First-principles data

amorphous La2Si2O7 network, reaction La-O + HCl → La-Cl + H-O of one molecule with one La-O bond, site: 2.51 Å La–O bond (typical), attacked La CN 7 (O), leaving O with 1 Si and 2 La neighbours at 97° and 136° to the bond, end point of the reaction; r²SCAN+rVV10 (remark: a learned potential made the glass; other bonds change too; the molecule falls apart with no barrier; the attacked bond doesn't fully break); Bader atomic charge Q of the attacked lanthanum centre 2.20 e; Bader charge of the leaving oxygen -1.48 e; Bader charge on the Cl atom of the molecule -0.72 e; QTAIM charge of the transferred H atom 0.62 e
amorphous LaAlO3 network, reaction La-O + H2 → La-H + H-O of one molecule with one La-O bond, at one 2.64 Å bond picked as typical, with the attacked La bonded to 7 O, and the leaving O to 2 Al and 1 La at angles of 92° and 113° to the bond, before the molecule comes; r²SCAN+rVV10 (remark: a learned potential made the glass); Bader atomic charge Q of the attacked lanthanum centre 2.14 e; Bader charge of the leaving oxygen -1.63 e